Simulation summary

r2SCAN on r2SCAN+rVV10 geometries run on W(110) surface with a 1/2 ML (2×1) oxygen overlayer in threefold sites, surface W atom (bonded to H, O and 10 W, and to Si of the adsorbate; 1.1 Å below the adsorbate-free surface's top heavy atom) beside the adsorbed product of the step SiH3(NiPr2) → SiH3* + NiPr2*, at a coverage of 0.88/nm² (remark: the product may have lower forms) finished: Bader charge on W in the ground state = 0.49 e, Bader charge of W with the core hole (hole charge included) = -0.10 e